First-principles data

Mg4AsBrCl4 (space group Amm2) was studied in PBEsol, where its Hill shear modulus equals 9.95 GPa, its Hill Young's modulus E_H equals 27.06 GPa, its max. Γ phonon freq. (computed cell) equals 315.2 cm⁻¹, its mixing energy relative to Mg4AsCl5 and Mg4AsBr5 in the P-62m structure equals 0.818 meV atom⁻¹, its Poisson's ratio (Voigt–Reuss–Hill average) equals 0.360 and its longitudinal wave velocity of the polycrystalline aggregate equals 4.195 km s⁻¹.